Calculated properties

When MnP-type VAs [Pnma] is calculated with DFT (PBEsol), the volume is 14.7 Å^3/atom.

When InSbSiSe5 [P3m1] is calculated with r²SCAN+rVV10, the volume is 27.4 Å^3/atom.

When Co3In2P4 [Pm] is calculated with r²SCAN+rVV10, the DOS(EF) is 0.33 per eV per atom.

When CaMo [P4/nmm] is calculated with r2SCAN meta-GGA, the mass density is 3.91 g/cm^3, the energy relative to the most stable decomposition products is 331 meV/atom, the atomization energy per atom is 3.53 eV/atom and the DOS(EF) is 0.65 per eV per atom.

We ran r2SCAN meta-GGA on Ca3RuInP4 [P4/nmm] and found that its ΔHf is -0.74 eV/atom.

We ran DFT (PBEsol) on TiMoBe4 [P6_3/mmc] and found that its elastic shear modulus is 126 GPa and its Young's modulus E is 301 GPa.

We ran r2SCAN meta-GGA on Mo2O3 [P2_1/m] and found that its net spin moment is 0.00 μB/atom.

When CaNiN2 [C2/m] is calculated with r2SCAN meta-GGA (remark: the magnetic order is undecided), the net spin moment is 0.00 μB/atom.

When BaCoPtO4 [Cm] is calculated with r²SCAN+U, the maximum local magnetic moment is 2.43 μ_B, the net magnetization is 0.00 T and the min(E_non-FM) − EFM is -51 meV per magnetic atom.

When CaMo3P [I4/mmm] is calculated with r2SCAN meta-GGA, the ΔHf is -0.25 eV/atom.

When FeScAlCrTe6 [P21/c] is calculated with r²SCAN+rVV10, the net spin moment is 0.00 μB/atom.

When a (0001)-oriented Zr2Nb3Fe7 surface [P-3m1] is calculated with DFT (PBEsol), the surface energy is 2.79 J m-2.